First-principles data

Crystal, Space group, Case, Method, Remark, Result
bare Ru(0001), -, "reaction Ru(tmm)(CO)3 → Ru(tmm)(CO)2* + CO* (Ru(tmm)(CO)3 = tricarbonyl(trimethylenemethane)ruthenium) at a full inhibitor layer of ethanethiol (bound by EtSH → C2H5S* + ½ H2; 6.3 per nm²), less one molecule per cell,, 1.57 nm² cell", rev-vdW-DF2//r2SCAN+rVV10, "not checked against measurements; a spectator ligand has slipped on or left its metal; the inhibitors move aside, over an unknown barrier", ΔE_rxn (separated reactants → adsorbed products) 0.46 eV
a-In–Ga–Zn–O with cation ratio In:Ga:Zn = 1:3:6, -, "O atom (bonded to 1 Ga and 2 Zn; 2.60 Å from the defect) at an O vacancy holding two H (charge +2; as one H on metal and a hydroxyl; the missing O was bonded to 1 In, 1 Ga and 2 Zn; nearest metals Ga at 1.9 Å, Zn at 2.0 Å, Zn at 2.2 Å, In at 3.1 Å and Ga at 3.5 Å)", LAK on r2SCAN geometries, "such values missed their lab check; a learned potential made the glass; the sign means little, as η is near 1", C_Q(¹⁷O) -2.67 MHz
rhombohedral Li₂BaMg₂Si₂, R3̄m, r²SCAN geometry, PBEsol, "it has a gap, or nearly one, in some functional, so may be no metal", areal ballistic conductance for transport normal to the (0001) plane 0.0802 ×10¹⁵ S/m²; areal ballistic conductance for transport normal to the (101̄0) plane 0.0851 ×10¹⁵ S/m²; areal ballistic conductance for transport normal to the (112̄0) plane 0.0855 ×10¹⁵ S/m²; areal ballistic conductance for transport normal to the (101̄1) plane 0.0851 ×10¹⁵ S/m²
undoped tetragonal HfO₂ (P42/nmc) with charge-uncompensated vacancies on 3.12% of O sites, -, "no external stress, supercell composition Hf₃₂O₆₂", r2SCAN+rVV10, not checked against measurements, BH 205 GPa; G_VRH 68 GPa
hydroxylated hexagonal La₂O₃(0001) (10.0 OH/nm²), -, surface O atom (bonded to 4 La; 2.4 Å below the surface's top heavy atom; one of 5 alike), HSE06 ΔSCF on r2SCAN+rVV10 geometries, "its lab check passed, but had no case like this; one of several forms of this termination; the surface is metastable, as it has a lower form; a little less sure, as it converged slowly", O 1s core-electron binding energy (CEBE) relative to vacuum after calibration to a single measured line 532.10 eV
dissociation of adsorbed Mo(C₆H₆) into adsorbed Mo and adsorbed C₆H₆ on the Si-terminated Mo₃Si(110) surface, -, -, RPBE//rev-vdW-DF2, a much lower path may exist; DFT didn't follow the whole path, energy barrier for the surface reaction from the adsorbed initial state 2.87 eV
dual cation-doped m-ZrO₂ (P21/c) with La on 12.5% and Ce on 6.25% of cation sites and charge-compensating vacancies on 3.12% of O sites, -, "stress-free, Zr₂₆La₄Ce₂O₆₂ SQS supercell, one configuration", r²SCAN, not checked against measurements; the polar phase is strongly distorted, energy relative to the polar orthorhombic Pca2_1 phase 28.6 meV per formula unit
amorphous In-Ga oxide (In:Ga = 1:5), -, "O atom (bonded to 3 Ga; 3.45 Å from the defect) at interstitial H (charge -1; as a hydroxyl; nearest metals Ga at 2.5 Å, Ga at 2.5 Å, Ga at 2.7 Å, Ga at 3.0 Å and Ga at 3.1 Å)", HSE06 on r2SCAN geometries, "such values missed their lab check; a learned potential made the glass; metals trap two of the electrons, and in HSE06 such forms are almost never as stable as charge +1; includes a lasting rearrangement of the glass", C_Q(¹⁷O) 4.32 MHz
Cl adlayer on the Rh(211) surface, -, slab area 1.07 × 10⁻¹⁴ cm² per cell, rev-vdW-DF2, -, "average formation energy per adsorbed species at 0.9 per square nanometre, relative to Cl₂ in the gas phase -2.46 eV; average formation energy per adsorbed species at 3.7 per square nanometre, relative to Cl₂ in the gas phase -2.32 eV; average formation energy per adsorbed species at 5.6 per square nanometre, relative to Cl₂ in the gas phase -2.19 eV; average formation energy per adsorbed species at 7.5 per square nanometre, relative to Cl₂ in the gas phase -2.04 eV; average formation energy per adsorbed species at 9.4 per square nanometre, relative to Cl₂ in the gas phase -1.81 eV"
clean (110) surface of RuAl, -, "surface Ru atom (bonded to 6 Al and 4 Ru, and to I of the adsorbate; 0.1 Å above the adsorbate-free surface's top heavy atom; one of 2 alike) beside intact adsorbed SiH2I2, coverage = 1.00/nm2", RPBE ΔSCF on r2SCAN+rVV10 geometries, "its lab check passed, but had no case like this; at best metastable, as a reacted form is lower", ruthenium 3d5/2 core-electron binding energy shift (ΔCEBE) from the same level in the substrate 0.10 eV
reaction MoO2Br2(g) + 2/9 (CH3)3CNH2(g) → Mo(s) + 8/9 CO2(g) + 1/9 N2(g) + 2 HBr(g) + 2/9 H2O(g), -, -, CCSD(T) with measured sublimation enthalpies, -, "change in enthalpy on reaction, ΔH, at 298 K 0.66 eV"
gaseous BH2Et, -, -, PBE0-D3(BJ), -, "μ 0.71 D; HOMO energy, E_HOMO -8.78 eV; calculated E_gap (HOMO-LUMO) 7.53 eV; zero-point correction 221.7 kJ mol⁻¹; standard-state entropy at 298 K 282 J/(mol K); harmonic wavenumber of the strongest infrared band 2637 1/cm"
Cu(100) bearing 3.9 terrace F per nm², -, "etch step *CuF + *F → CuF2(g) (the Cu is an adatom, and takes F from the terrace), periodic surface cell, 1.01 nm² in area", RPBE//r2SCAN+rVV10, not checked against measurements; the open-shell product is less sure, E_rxn to the isolated products 1.77 eV; desorption energy of the gaseous reaction product 2.13 eV
GaAs, F-43m, "Sn on As's site at the coherent twin boundary on (111), a rotation twin, charge -1", HSE06 on r2SCAN geometries (VASP), not checked against measurements; uncertain by about 0.005 eV from the potential step across the fault, "dopant segregation energy at the site closest to the fault plane, taken from the side of the polar fault with the lower dopant energy, negative values meaning segregation is favored -0.012 eV"
"SiO₂ (amorphous, 4.1 surface OH per nm²)", -, "N atom (in a molecule with no bond to the surface; bonded to 2 C and Hf; one of 3 alike) of intact adsorbed HfCp(NMe2)3, coverage = 0.69/nm2", r2SCAN on r2SCAN+rVV10 geometries, "one small patch, and a learned potential made the glass; the surface is metastable, as it has a lower form; at best metastable, as a reacted form is lower", ground-state q_Bader(N) -1.28 e; atoms-in-molecules (AIM) charge on N with the core vacancy present and its charge counted -1.20 e; increase in the adsorbate's Bader electron population with the core hole (an overestimate of the charge transfer) 0.06; initial-state N 1s CLS range over like atoms (max − min) 0.34 eV
amorphous Si₃N₄ with 4.3×10¹⁴ cm⁻² NH₂ and 4.3×10¹⁴ cm⁻² NH, -, "bis(ethylcyclopentadienyl)ruthenium adsorbed on a full inhibitor layer of acetylacetone (enol) (bound by Hacac + NH2* → C5H7O2* + NH3; 3.4 per nm²), less one molecule per cell,, 1.16 nm² of surface per supercell", transition-state theory on ωB97M-V//r2SCAN+rVV10, not checked against measurements; one patch of a glass that a learned potential made; the slab has a lower form; with estimated vibrations, Arrhenius Ea for molecular desorption at 250 °C 0.83 eV; log10 of the molecular desorption rate constant in s⁻¹ at 150 °C 8.4; log10 of the molecular desorption rate constant in s⁻¹ at 250 °C 10.3; log10 of the molecular desorption rate constant in s⁻¹ at 350 °C 11.5